Simulation summary

We ran r2SCAN on Rb2C2O5 (P-1) and found that its energy of formation is -1.74 eV per atom.

We ran PBE on Na6AuTe2F (Fm-3m) and found that its energy of formation is -1.03 eV per atom.

When iron indium fluoride (FeInF6) (R-3) is calculated with r2SCAN, the energy of formation is -2.70 eV per atom.

When lithium rhodium germanide (LiRh2Ge) (Fm-3m) is calculated with r2SCAN, the energy of formation is -0.67 eV per atom.

When copper aluminum disulfide (Cmmm) is calculated with r2SCAN, the energy of formation is -0.91 eV per atom.

We ran r2SCAN on iron molybdenum fluoride (FeMoF6) (R-3) and found that its energy of formation is -2.65 eV per atom.

We ran r2SCAN on intermetallic TiMnPd (P4/nmm) and found that its energy of formation is -0.42 eV per atom.

When manganese rhodium telluride (Mn4Rh3Te4) (P-43m) is calculated with r²SCAN+rVV10, the energy of formation is -0.43 eV per atom.

We ran r2SCAN on FeOsIr (Amm2) and found that its energy of formation is 0.02 eV per atom.

We ran PBE on BeHBO3 (P21) and found that its energy of formation is -2.19 eV per atom.

We ran PBE on intermetallic VNi (P4/mmm) and found that its energy of formation is -0.19 eV per atom.

As measured, Co2P (Pnma) has a formation enthalpy of -45 kcal/mol (298 K). We ran r2SCAN on dicobalt phosphide (Fm-3m) and found that its energy of formation is -0.46 eV per atom.

Measurements on AuSn2 (Pbca) find a formation enthalpy of -10.14 kcal/mol (298.15 K). When AuSn2 (Pa-3) is calculated with r2SCAN, the energy of formation is -0.06 eV per atom.

When Li2MgSiSe4 (Pc) is calculated with r²SCAN+rVV10, the energy of formation is -1.13 eV per atom.

When intermetallic NbIrAl (P-62m) is calculated with r2SCAN, the energy of formation is -0.66 eV per atom.

We ran r2SCAN on Sc4In2TeO12 (P1) and found that its energy of formation is -2.78 eV per atom.

In experiments on Cr3O4 (phase not stated), the formation enthalpy is -2.0987 eV/atom (298 K). We ran r²SCAN+U on chromium(II,III) oxide (Immm) and found that its energy of formation is -2.01 eV per atom.

When NaScSe2 (R-3m) is calculated with HSE06, the energy of formation is -1.79 eV per atom.

We ran r²SCAN+U on Na2Co3Al2O8F (P3m1) (ISPIN = 1) and found that its energy of formation is -2.06 eV per atom.

When titanium iridium phosphide (TiIrP) (Pnma) is calculated with r2SCAN, the energy of formation is -1.13 eV per atom.

When Hg2MnUO6 (P21/c) is calculated with r²SCAN+U, the energy of formation is -1.91 eV per atom.

When Nb3Au2 (I4/mmm) is calculated with r2SCAN, the energy of formation is -0.19 eV per atom.

We ran r2SCAN on intermetallic MoNi4 (I4/m) and found that its energy of formation is -0.04 eV per atom.

When intermetallic SrAu3Ga2 (P6/mmm) is calculated with r2SCAN, the energy of formation is -0.49 eV per atom.

We ran r²SCAN+rVV10 on ordered LaI2.25Br0.75 (Pm) and found that its energy of formation is -1.89 eV per atom.

We ran r²SCAN+rVV10 on cadmium manganese selenide (CdMnSe2) (Pna21) and found that its energy of formation is -0.82 eV per atom.

When strontium magnesium zinc nitride (SrMgZnN2) (P3m1) is calculated with HSEsol, the energy of formation is -0.62 eV per atom.

When silver iron oxide (Ag2FeO3) (Cmc21) is calculated with r2SCAN, the energy of formation is -0.69 eV per atom.

We ran r2SCAN on manganese iron tantalum oxide (Mn3Fe3Ta2O12) (P1) and found that its energy of formation is -2.24 eV per atom.

We ran r²SCAN+U on silver vanadium fluoride (AgVF7) (C2/m) and found that its energy of formation is -2.27 eV per atom.

We ran r²SCAN+rVV10 on K2PdBrF3 (Amm2) and found that its energy of formation is -2.14 eV per atom.

When Ti3Co6Ge2As (I4/mmm) is calculated with r2SCAN, the energy of formation is -0.46 eV per atom.